Y2Si2O7 with an amorphous structure, reaction Si-O + HF → Si-F + H-O of one molecule with one Si-O bond, at one 1.67 Å bond picked as typical, with the attacked Si bonded to 4 O, and the leaving O to 2 Si at an angle of 123° to the bond; r2SCAN on r2SCAN+rVV10 geometries (remark: barely checked against measurements; a learned potential made the glass; other bonds change too; probably about 0.2 eV too low, to judge by coupled cluster on molecules; the search is unsure in glasses with a metal; the highest of 2 saddles; the H passes by way of another atom; a higher saddle may lie on the way); transition-state energy (relative to the free gas and the empty glass) 1.62 eV; activation barrier (from the molecule's lowest state beside the bond) 2.47 eV
amorphous In-Ga-Zn oxide (In:Ga:Zn = 4:2:3), In atom (bonded to 5 O; 3.78 Å from the defect) at an O vacancy with one H 3.4 Å away (charge -1; as H on metal; the missing O was bonded to 1 In, 1 Ga and 2 Zn; the metals nearest to the vacant site are In at 1.4 Å, In at 2.1 Å, In at 2.1 Å, Zn at 3.0 Å and Ga at 3.4 Å); DFT (r2SCAN) (remark: not checked against measurements; a learned potential made the glass; metals trap two of the electrons, and in HSE06 such forms are almost never as stable as charge +1; without the cell's charged background, about 0.2 eV higher per unit of positive charge; with the core hole its sign may differ); initial-state In 1s binding-energy shift (relative to its element's mean in the defect-free film) 0.01 eV; initial-state In 1s binding-energy shift (relative to the same atom without the defect) -0.08 eV
TiBr4/C54-TiSi2(111) (Si termination, H precoverage 17.6 nm⁻²), 1.36 nm² cell; r2SCAN+rVV10//rev-vdW-DF2 (remark: the same calculation in rev-vdW-DF2 missed its lab check on clean surfaces; the surface itself rearranges; an adsorbed state may be short-lived; the layer has a lower arrangement that the search missed; the search may have missed a lower arrangement of the layer; may include a further rebuilding of the surface; it binds differently on the clean surface); change in adsorption energy from the clean surface (positive if weaker) 0.45 eV
amorphous In-Ga oxide (In:Ga = 2:1), O atom (bonded to 2 In and 1 Ga; 2.60 Å from the defect) at an O vacancy holding one H (charge -1; as H on metal; the missing O was bonded to 2 In and 1 Ga; nearest metals Ga at 1.6 Å, In at 1.9 Å, In at 2.4 Å, In at 3.1 Å and Ga at 3.1 Å); DFT (r2SCAN) (remark: not checked against measurements; a learned potential made the glass; metals trap two of the electrons, and in HSE06 such forms are almost never as stable as charge +1; without the cell's charged background, about 0.2 eV higher per unit of positive charge; with the core hole its sign may differ); initial-state O 1s binding-energy shift (relative to its element's mean in the defect-free film) -0.69 eV; initial-state O 1s binding-energy shift (relative to the same atom without the defect) -0.14 eV
tetragonal dititanium nitride (P42/mnm), interstitial Cl, most stable site, Cl takes a site of N and pushes that atom out, Cl next to 6 Ti, host N displaced off the lattice sites, Cl taken from HCl with release of H2; DFT (r2SCAN) (remark: not checked against measurements; the lowest interstitial has a host atom off its site, which may take a high barrier to reach; in the undisturbed crystal it would dissolve less, bind to vacancies more strongly and perhaps move faster); solution energy (without zero-point energy) 2.54 eV; solution energy (with zero-point energy) 2.56 eV
gaseous AlHFCl, name: chlorofluorohydridoaluminium; binary-encounter-Bethe (BEB) theory on G0W0 levels//ωB97X-D3(BJ) (remark: not checked against measurements); electron-impact ionization rate coefficient (Maxwellian electrons, kT = 2 eV) 8e-17 m³/s; electron-impact ionization rate coefficient (Maxwellian electrons, kT = 3 eV) 9.3e-16 m³/s; electron-impact ionization rate coefficient (Maxwellian electrons, kT = 5 eV) 7.7e-15 m³/s; electron-impact ionization rate coefficient (Maxwellian electrons, kT = 10 eV) 4.6e-14 m³/s
β-PbF2(111), reaction Pb* + 2 F* + 2 Ga(NMe2)3(g) → Pb vacancy + Pb(NMe2)2(g) + 2 GaF(NMe2)2(g) at a top Pb atom (originally bonded to 7 F), 1.35 nm² cell; RPBE//r2SCAN+rVV10 (remark: r2SCAN+rVV10 missed its lab check on which materials etch; may include a rearrangement of the surface; the vacancy's form may be peculiar to r2SCAN+rVV10); overall reaction energy per atom removed 3.09 eV
clean InAs(110), reaction Ga(C2H5)3(g) → Ga(C2H5)2* + C2H5* (dissociative adsorption; Ga(C2H5)2 goes to the As atom and C2H5 to the In atom) at two bonded surface atoms (bare In and bare As), 1.57 nm² cell; HSE06-D3(BJ)//r2SCAN+rVV10 (remark: not checked against measurements); adsorption energy before reaction (negative if bound) -1.54 eV; reaction energy (from the separated reactants to the product) -1.64 eV